Calculated properties

With MACE-MPA-0 (machine-learned potential), we obtain for substitutional Nb on the W site in WMoSe2Te2 (No. 164) (1 out of 6) (remark: doubtful: it includes the strain energy of another functional's geometry) a substitution energy of -1.3 eV.
Measurements on undoped BaO (phase not stated) find a band gap of 3.8 eV (123 to 303 K). With HSE06 hybrid DFT, we obtain for substitutional Sr on the Ba site in barium monoxide (No. 136) (1 out of 16) a theoretical widest gap near the Fermi level of 2.910 eV and a theoretical gap between filled and empty levels of 2.910 eV.
With PET-OMat-S (machine-learned potential), we obtain for Cu5Si10Ge2P13 (No. 8) (near pair) an interaction energy of the pair (negative for attraction) of -0.389 eV.
Calculations on a (110)-oriented surface of Co2GaAl (No. 225) (8.0 Å thin film) with HSE06 hybrid DFT (remark: doubtful: the cells may be in different spin or electronic states, so their differences needn't come from the stated change) yield a work function of 4.7 eV.
With r2SCAN meta-GGA, we obtain for Co2NiPd11Sb2 (No. 139) (remark: doubtful: the run may have ended in a false, metastable or unconverged electronic or spin state) a density of states within about 0.4 eV of the Fermi level of 1.014 states/eV per atom, a spin polarisation near the Fermi level of -66.07 % and an energy of mixing from CoNi6Sb and CoPd6Sb in the P4/mmm structure of 13.12 meV/atom.
Calculations on neutral antisite In on the As sublattice in In4GaNAs4 (No. 82) (30-atom supercell) with HSE06 hybrid DFT yield a theoretical gap between filled and empty levels of 0.075 eV.
With DFT (PBEsol), we obtain for a (100)-oriented surface of Co3NiSiGe (No. 31) (3.7 Å thin film) a work function of 4.8 eV.
When undoped MgSiO3 (enstatite, Pbca) is measured, the band gap is 8.8 eV (300 K, normal-incidence specular reflectance). With HSE06 hybrid DFT, we obtain for substitutional Re on the Mg site in ilmenite-type magnesium metasilicate (1 out of 14) a theoretical widest gap near the Fermi level of 3.669 eV, a theoretical gap between filled and empty levels of 2.169 eV and a net spin moment of the cell of 1 μB.
Calculations on a (11-20)-oriented surface of RbAu3Si (No. 160) (17.0 Å thin film) with DFT (PBEsol) yield a work function of 3.3 eV.
With r2SCAN meta-GGA, we obtain for Zr5GaIn2 (No. 140) a density of states within about 0.4 eV of the Fermi level of 1.012 states/eV per atom.
With r2SCAN meta-GGA, we obtain for a (101) film of Nb2Co (about 10 Å thick, with Mn for the outermost Co) a theoretical band gap of 0.0 eV.
With DFT (PBEsol), we obtain for a neutral vacant Te site (next to 1 Ag and 3 Ni) in AgNi5Te8 (No. 119) (28-atom supercell, elemental reference states) a defect formation energy of 1.0 eV.
With HSE06 hybrid DFT, we obtain for substitutional Zr on the Ti site in Ti2Ni2Ag (No. 127) (1 out of 12) a substitution energy of -0.1 eV.
Calculations on Mg2Zn5FeSe4Te4 (No. 156) (long dopant–dopant distance) with DFT (PBEsol) (remark: doubtful: the cells may differ in a second way, such as a distortion that only some of them made, so their differences needn't come from the stated change) yield an interaction energy of the pair (negative for attraction) of -0.041 eV.
Calculations on Fe3CoPtNi (No. 38) with r2SCAN meta-GGA yield a density of states within about 0.4 eV of the Fermi level of 0.771 states/eV per atom, a spin polarisation near the Fermi level of -64.54 % and a largest spin moment on one atom of 3.005 μB.
With HSE06 hybrid DFT, we obtain for Al4NPAs2 (No. 121) a bulk modulus of 103 GPa.